At the rev-vdW-DF2 level, the reaction Mo((CH3)3CN)2(N(CH3)2)2(g) + 2/3 (CH3)2NNH2(g) → Mo(s) + 8/3 CH3C(CH3)NH(g) + 5/3 HN(CH3)2(g) + CH3NCH2(g) (remark: this method missed its lab check, putting depositions too far uphill) shows a ΔE_el for the reaction of 1.82 eV, a reaction free energy at 200 °C with each gas at 1 bar of -1.36 eV, a reaction free energy at 300 °C with each gas at 1 bar of -1.97 eV and a reaction free energy at 400 °C with each gas at 1 bar of -2.58 eV.
At the optB88-vdW//rev-vdW-DF2 level, the reaction Rh(Me-amd)(CO)2(g) + 2 (CH3)2NNH2(g) → Rh(s) + 2 CH3NCH2(g) + 4 HCN(g) + 2 CO(g) + 11/2 H2(g) (Me-amd: N,N'-dimethylacetamidinate) (remark: this method missed its lab check, putting depositions too far uphill) shows a ΔE_el for the reaction of 8.14 eV, a reaction free energy at 200 °C with each gas at 1 bar of -0.58 eV, a reaction free energy at 300 °C with each gas at 1 bar of -2.04 eV and a reaction free energy at 400 °C with each gas at 1 bar of -3.52 eV.
According to optB88-vdW//rev-vdW-DF2, the reaction Ru(MeCp)2(g) + 12 H2(g) → Ru(s) + 5/2 C2H4(g) + 7 CH4(g) (remark: this method missed its lab check, putting depositions too far uphill) has a ΔE_el for the reaction of -7.09 eV, a reaction free energy at 200 °C with each gas at 1 bar of -4.19 eV, a reaction free energy at 300 °C with each gas at 1 bar of -3.94 eV and a reaction free energy at 400 °C with each gas at 1 bar of -3.65 eV.
At the r2SCAN+rVV10//rev-vdW-DF2 level, the reaction Ir(C2H4)2Cp(g) + 25/2 O3(g) → Ir(s) + 2 C2H4(g) + 5 CO2(g) + 25/2 O2(g) + 5/2 H2O(g) (remark: this method missed its lab check, putting depositions too far uphill) shows a ΔE_el for the reaction of -48.69 eV, a reaction free energy at 200 °C with each gas at 1 bar of -54.49 eV, a reaction free energy at 300 °C with each gas at 1 bar of -55.73 eV and a reaction free energy at 400 °C with each gas at 1 bar of -56.94 eV.